Calculated properties

Q: What does HSE06, as a correction to r2SCAN+rVV10 give for the (001) facet of CsW<sub>6</sub>O<sub>16</sub>F<sub>5</sub> (space group No. 1)?
A: The HSE06 depth of the valence band maximum below the vacuum level is 10.18 eV and the E<sub>vac</sub> − E<sub>CBM</sub> (HSE06, most stable face) is 6.11 eV.

Task: estimate the HSE06, as a correction to r2SCAN+rVV10 result for the (001) surface of Ti(IO3)4 (space group P-1).
Answer: HSE06 depth of the valence band maximum below the vacuum level 8.61 eV and HSE06 electron affinity 4.86 eV

Q: What does HSE06, as a correction to r2SCAN+rVV10 give for the (131) facet of Na<sub>7</sub>AsS<sub>2</sub> (space group No. 63)?
A: The HSE06 depth of the valence band maximum below the vacuum level is 2.96 eV and the E<sub>vac</sub> − E<sub>CBM</sub> (HSE06, most stable face) is 1.09 eV.

Task: estimate the HSE06, as a correction to r2SCAN+rVV10 result for the (001) facet of GaCl<sub>3</sub> (space group No. 64) (remark: about 0.4 eV more on a face of like energy).
Answer: HSE06 depth of the valence band maximum below the vacuum level 8.76 eV and HSE06 electron affinity 3.41 eV